DFT results

Calculations on a neutral La interstitial (La(i)) in orthorhombic LaY3As4 (Cmmm, orthorhombic) (32-atom supercell, referenced to the pure elements) with LDA (remark: doubtful: it includes the strain energy of another functional's geometry) yield a formation enthalpy of 2.04 eV.
Calculations on the neutral Cu vacancy (V(Cu)) in monoclinic CuIn4 (C2/m, monoclinic) (indium-rich, 30 atoms/cell) with r²SCAN+rVV10 (remark: doubtful: it includes the strain energy of another functional's geometry) yield a formation enthalpy of 0.39 eV.
Calculations on a neutral Ge-on-Si antisite (Ge(Si)) (site 2 of 5) in trigonal Ge2Si5C (P3m1, trigonal) (32-atom supercell, referenced to the pure elements) with PET-OMAD-S (machine-learned potential) yield a formation enthalpy of 0.10 eV.
Calculations on a neutral Al-on-In antisite (Al(In)) in orthorhombic Sc5In2AlN8 (C222, orthorhombic) (48-atom supercell, referenced to the pure elements) with r²SCAN+rVV10 yield a formation enthalpy of -2.67 eV.
Calculations on the neutral Ge vacancy (V(Ge)) (site 1 of 3) in monoclinic SnGe5Te6 (Pm, monoclinic) (24-atom supercell, referenced to the pure elements) with HSE06 (remark: doubtful: it includes the strain energy of another functional's geometry) yield a formation enthalpy of 0.61 eV.
Calculations on the neutral C vacancy (Vac(C)) (site 2 of 2) in rhombohedral V5Al2C3 (R-3m, rhombohedral) (40-atom supercell, referenced to the pure elements) with optPBE-vdW (remark: doubtful: it includes the strain energy of another functional's geometry) yield a formation enthalpy of 1.42 eV.
Calculations on a neutral Sn-on-Ge antisite (Sn(Ge)) (next to 3 Ge and 1 Sn) in tetragonal Sn2Ge3 (I41, tetragonal) (tin-rich, 30 atoms/cell) with PET-MAD-S 1.6 (machine-learned potential) yield a formation enthalpy of 0.09 eV.
Calculations on neutral interstitial Li (Li(i)) in tetragonal In2Ga3As4Sb (I-4m2, tetragonal) (30-atom supercell, referenced to the pure elements) with PBEsol yield a formation enthalpy of -0.15 eV.
With r2SCAN, we obtain for a neutral Al-on-Zn antisite (Al(Zn)) in rhombohedral Y3Zn2Al7 (R-3m, rhombohedral) (48-atom supercell, referenced to the pure elements) a formation enthalpy of 0.47 eV.
With r²SCAN+rVV10, we obtain for a neutral Co interstitial (Co(i)) in orthorhombic SrCo2Ga3 (Cmcm, orthorhombic) (24-atom supercell, referenced to the pure elements) a formation enthalpy of 2.25 eV.
With PET-OMat-S (machine-learned potential), we obtain for a neutral Nb-on-Ti antisite (Nb(Ti)) in tetragonal Ti4Nb4Rh (I4/mmm, tetragonal) (27-atom supercell, referenced to the pure elements) a formation enthalpy of 0.03 eV.
Calculations on the neutral Pd vacancy (V(Pd)) (9-fold site) in trigonal YScPd (P31m, trigonal) (27-atom supercell, referenced to the pure elements) with r²SCAN+D3(BJ)-ATM yield a formation enthalpy of 3.41 eV.
With HSE06, we obtain for the neutral Co vacancy (V(Co)) in cubic Co3Sn7 (Im-3m, cubic) (cobalt-rich, 40 atoms/cell) (remark: doubtful: it includes the strain energy of another functional's geometry) a formation enthalpy of 0.85 eV.
Calculations on the neutral Ba vacancy (V(Ba)) in hexagonal BaPtTe (P63/mmc, hexagonal) (24-atom supercell, referenced to the pure elements) with r2SCAN (remark: doubtful) yield a formation enthalpy of 3.74 eV.
Calculations on a neutral Ga vacancy (site 2 of 2) in Zn3Ga2Ge3N8 (P-4) (32-atom cell, from the pure elements) with PBEsol (remark: doubtful) yield a formation enthalpy of 6.65 eV.
Calculations on a neutral B interstitial (B(i)) in tetragonal ZrCrB (P4/nmm, tetragonal) (24-atom supercell, referenced to the pure elements) with LAK (remark: doubtful: it includes the strain energy of another functional's geometry) yield a formation enthalpy of 1.34 eV.
Calculations on neutral interstitial O (O(i)) in tetragonal Mo6PtAl (P-4m2, tetragonal) (32-atom supercell, referenced to the pure elements) with mBEEF (remark: doubtful: it includes the strain energy of another functional's geometry) yield a formation enthalpy of 0.20 eV.
With HSE06+D3(BJ), we obtain for a neutral Se-on-S antisite (Se(S)) (site 1 of 3) in trigonal Hf2SnS3Se3 (P3m1, trigonal) (63-atom supercell, referenced to the pure elements) (remark: doubtful: it includes the strain energy of another functional's geometry) a formation enthalpy of 0.43 eV.
With HSE06, we obtain for a neutral C vacancy (site 4 of 4) in WMo3C2 (P2) (24-atom cell, from the pure elements) (remark: doubtful: it includes the strain energy of another functional's geometry) a formation enthalpy of 1.22 eV.
With PBEsol, we obtain for the neutral Ra vacancy (V(Ra)) in tetragonal RaSr2F6 (I4/mmm, tetragonal) (36-atom supercell, referenced to the pure elements) a formation enthalpy of 12.76 eV.
With HSE06, we obtain for the neutral Sc vacancy (V(Sc)) (next to 6 Sc and 6 Y) in tetragonal Y5Sc3 (P4mm, tetragonal) (scandium-rich, 32 atoms/cell) (remark: doubtful: it includes the strain energy of another functional's geometry) a formation enthalpy of 1.28 eV.
With HSE06, we obtain for a neutral Y vacancy in YZrMo4 (F-43m) (24-atom cell, from the pure elements) (remark: doubtful: it includes the strain energy of another functional's geometry) a formation enthalpy of 5.47 eV.
With r2SCAN, we obtain for a neutral Mo-on-Ge antisite (site 3 of 3) in Mo4Ge3Si5 (P4mm) (48-atom cell, from the pure elements) a formation enthalpy of 2.65 eV.
With PET-OMat-S (machine-learned potential), we obtain for a neutral Rh vacancy in Ca2RhAl3 (R-3m) (24-atom cell, from the pure elements) a formation enthalpy of 2.28 eV.